At the ωB97M-V//ωB97X-D3(BJ) level, gaseous SbMe2(NiPr2) (name: (diisopropylamido)dimethylantimony) shows a N 2p contribution to the hole orbital after ionisation without geometry relaxation of 72 %, a C 2p contribution to the hole orbital after ionisation without geometry relaxation of 19 %, a C 2s contribution to the hole orbital after ionisation without geometry relaxation of 4 % and a root-mean-square (RMS) radius of the orbital from which the electron is removed in vertical ionization of 1.7 Å.
At the ωB97M-V//ωB97X-D3(BJ) level, gaseous Y(NMe2)3 (name: tris(dimethylamido)yttrium) shows a N 2p contribution to the hole orbital after ionisation without geometry relaxation of 74 %, a H 1s contribution to the hole orbital after ionisation without geometry relaxation of 18 % and a root-mean-square (RMS) radius of the orbital from which the electron is removed in vertical ionization of 1.9 Å.
According to ωB97M-V//ωB97X-D3(BJ), gaseous La(NH2)(OEt)2 (name: amidodiethoxolanthanum) has a N 2p contribution to the hole orbital after ionisation without geometry relaxation of 87 %, a La 5d contribution to the hole orbital after ionisation without geometry relaxation of 8 % and a root-mean-square (RMS) radius of the orbital from which the electron is removed in vertical ionization of 1.4 Å.